First-principles data

initially clean Ir(100) after adsorption of 20.4 H atoms per nm², surface area of 1.18 nm² per cell | r2SCAN+rVV10 (remark: from a provisional projection) | back-bond strength as mean ICOHP before modification, Ir–Ir bonds that stay intact at surface Ir bonding to 3 added H: -1.62 eV | ICOHP_avg,after of retained Ir–Ir back bonds for surface Ir coordinated by 3 added H: -1.35 eV